formula, case, method, remark, "Ca segregation energy from the middle of the slab, negative values favourable [eV per Ca]"
free-standing (001) slab of monoclinic (P21/c) Hf0.5Zr0.5O2 with 6 cation layers, "Hf and Zr in alternate planes, 2×1 cell, bare, doped with 1 Ca for Hf and 1 O vacancy per 53 Å² cell, dopants in the second cation layer at the face with the lower vacuum level before doping", r2SCAN+rVV10, this method missed its lab check, -0.395
"unsupported ultrathin film of alpha-phase Al2O3 (corundum, R-3c) consisting of 7 cation layers parallel to (0001)", "indexed on a 4.8 × 4.8 × 13.0 Å cell, 2×2 cell, bare, doped with 2 Ca for Al and 1 O vacancy per 78 Å² cell, dopants in the second cation layer", LDA on r2SCAN+rVV10 geometries, the same calculation in r2SCAN+rVV10 missed its lab check; includes a lasting rearrangement of the host with the dopants in the middle, -0.559
free-standing wurtzite (P6_3mc) ZnO(10-10) slab with 6 cation layers, "2×1 cell, bare, doped with 1 Ca for Zn per 34 Å² cell, dopants in the outermost cation layer", r2SCAN+rVV10, this method missed its lab check, -0.499